Calculated properties

compound, system, theory, d_avg of the bonds involved in the stretching mode [Å]
Q³ α-cristobalite SiO2(101) surface (4.9 SiOH nm⁻²), "band of the O-H stretch of weakly hydrogen-bonded OH bonded to Si (the lower in wavenumber of 2 such; one mode per cell) at the reacting site before the step Hf-O-H* + AlMe3 → Hf-O-AlMe2* + CH4 (earlier: HfCl4 binds at O-H and loses Cl as HCl, then H2O replaces the grafted group's Cl with OH, releasing HCl (three times)), cell area 1.6 nm²", GGA-PBEsol, 0.985